Calculated properties

- reaction Al(Me-amd)(CH3)2* → Al(CH3)2* + Me-amd* on Ru(0001), Me-amd: N,N'-dimethylacetamidinate: r²SCAN+rVV10//rev-vdW-DF2 (remark: the same calculation in rev-vdW-DF2 missed its lab check; a bond is so stretched that an adsorbate may be little more than its pieces) intrinsic activation energy of the surface step, from the adsorbed reactant 0.42 eV